First-principles data

TlCs2 (Fm-3m) by PBE => net magnetization 0.00 μB per atom
GaPtHf (P6_3/mmc) by r2SCAN => net magnetization 0.00 μB per atom